First-principles data

an O vacancy with 2 neighboring O replaced by 2 N, near the a-HfO2/a-InGa3Zn2O8 interface (d_int = 0.7 Å (in a-InGa3Zn2O8, from interface #1)) was studied in TASK (remark: one site in one model; a metastable level in HSE06; the glass itself may hold the carrier; involves a charge at which two N have bonded as N2 or its anion; the defect moves or rebonds away from this site; a nearby site is lower; a lower state of another sort isn't counted; includes a wider rearrangement of the stack; the same calculation in HSE06 missed its lab check), where its +6/+5 trap level above the valence band edge of amorphous InGa3Zn2O8 equals 2.46 eV.
Within HISS, defect complex of C_O and H near the interface of amorphous Al2O3 on amorphous InGa3Zn2O8 (d_int = 5.9 Å (in a-InGa3Zn2O8, from interface #1)) (remark: one site in one model; the glass itself may hold the carrier; the passivant doesn't stay bonded at the defect; includes a wider rearrangement of the stack; an unsure charge correction; the same calculation in HSE06 missed its lab check) is found to have a +5/+1 trap level above the valence band edge of amorphous InGa3Zn2O8 of 3.78 eV.